DFT results

monoclinic ordered Ba0.75Sr0.25CdSbBr (Pm, no. 6) by PET-MAD-S 1.6 (machine-learned potential) (remark: doubtful) -> E_mix (ref. SrCdSbBr and BaCdSbBr, both R-3m) -0.991 meV atom⁻¹